Simulation summary

rev-vdW-DF2 predicts that H2(ads) → 2 H(ads) on Al/Co-terminated CoAl(110), CH3 precoverage 7.7 nm⁻² (lateral cell area: 0.91 nm²) has a d(H–H) at the saddle point for the bond being cleaved of 1.00 angstrom, an imaginary frequency of the transition state (magnitude, rigid slab) of 935 cm^-1, a net charge on the adsorbate at the saddle point (Bader partitioning) of -0.42 e and a ZPE correction to E_a,fwd of -0.02 eV.